Simulation summary

## Hf<sub>3</sub>ZrO<sub>8</sub> (P1)
r²SCAN results
ΔE<sub>f</sub>: -3.77 eV per atom

## AgCoF<sub>6</sub> (P-1), (010) face
r²SCAN results
surface energy: 0.19 J m-2